Simulation summary

r²SCAN gives tetragonal CaRhBi₂(100) (#129) (slab thickness = 9.0 Å) a surface energy γ of 0.5 J m⁻². r²SCAN gives a neutral yttrium vacancy defect (next to 8 Cu and 4 Si) in orthorhombic Y₂Cu₃Si (#69) (simulation box of 36 atoms) a mean density of states in a window of roughly ±0.4 eV centred on E_F of 0.535 states/eV per atom. r²SCAN gives tetragonal Au₃Ag₂ (#83) a mean density of states in a window of roughly ±0.4 eV centred on E_F of 0.246 states/eV per atom. BEEF-vdW gives an indium-for-tin substitution in cubic Rh₇Sn (#225) (1 out of 4) (remark: doubtful: it includes the strain energy of another functional's geometry) a substitutional energy of 0.4 eV. BEEF-vdW gives rhombohedral Ga₃AlP₂Sb₂ (#160) a mean density of states in a window of roughly ±0.2 eV centred on E_F of 0.035 states/eV per atom. r²SCAN gives monoclinic In₂Ga₂STe₅(010) (#8) (slab thickness = 6.2 Å) (remark: doubtful: the cells may differ in a second way, such as a distortion that only some of them made, so their differences needn't come from the stated change) an electron affinity of 4.0 eV. GGA-PBEsol gives monoclinic Sr₂CdTeO₆ (#12) (remark: without LO-TO splitting) a highest Γ-point phonon frequency of 693 1/cm. HSE06 predicts that tetragonal Ba₃Ti₂O₆(101) (#139) (slab thickness = 11.7 Å) (remark: doubtful: it includes the strain energy of another functional's geometry) has a surface energy γ of 0.8 J m⁻². r²SCAN gives a neutral aluminum vacancy defect (next to 3 Ni and 3 Pd) in trigonal Zr₂Pd₃NiAl₂ (#156) (simulation box of 32 atoms) a mean density of states in a window of roughly ±0.4 eV centred on E_F of 0.562 states/eV per atom. r²SCAN predicts that hexagonal Ti₄GaSn (#187) has a cell parameter a of 4.622 Å, a lattice constant c of 5.552 Å, a ρ of 6.141 g/cm3, a mean nearest-neighbor separation of 2.690 Å and a minimum nearest-neighbour distance of 2.669 Å. TM predicts that a palladium-for-rhodium substitution in cubic NbRh₃ (#221) (4.17% Pd doping) has a mean density of states in a window of roughly ±0.4 eV centred on E_F of 0.640 states/eV per atom. GGA-PBEsol predicts that tetragonal NaLi₂CrO₄ (#121) has an atomic volume of 11 A^3/atom. GGA-PBEsol gives tetragonal ordered Ta₀.₁Nb₀.₉(101) (#123) (slab thickness = 9.6 Å) a surface energy γ of 2.7 J m⁻². LDA gives a germanium-for-phosphorus substitution in CrVO4-type AlPO₄ (1 out of 8) (remark: doubtful: it includes the strain energy of another functional's geometry) a substitutional energy of 5.2 eV. GGA-PBEsol gives PtCu2 (I41/amd) a mean density of states in a window of roughly ±0.4 eV centred on E_F of 0.534 states/eV per atom. HSE06 predicts that a neutral strontium antisite on the tellurium site in orthorhombic SrGa₂Se₂Te₂ (#66) (28-atom cell, μ_i = μ_i(pure element)) (remark: doubtful: it includes the strain energy of another functional's geometry) has a defect formation energy of 1.2 eV.